When SrTiO3 perovskite with 2 La on Sr sites and 1 strontium vacancy per 4 f.u. (lowest arrangement found, stress-free, space group Amm2) is calculated with r²SCAN+rVV10 (remark: not checked against measurements), the effective coordination number of Sr is 10.9, the largest displacement of Sr from its ideal site is 0.06 Å, the mean bond length of Ti is 1.944 Å, the shortest bond of Ti is 1.876 Å, the effective coordination number of Ti is 5.8 and the largest displacement of Ti from its ideal site is 0.09 Å.